DFT results

With r²SCAN, we obtain for TiMnCoSi (space group F-43m) a largest shear thickness coupling k2 of 0.7 %, a largest clamped film e31f of 0.77 C/m² and a largest harvesting figure of 1.3 GPa.

With r²SCAN, we obtain for K2GeF6 (space group P-3m1) a rms displacement along one axis at 298 K (K) of 0.137 Å, a rms displacement along one axis at 298 K (Ge) of 0.103 Å and a rms displacement along one axis at 298 K (F) of 0.138 Å.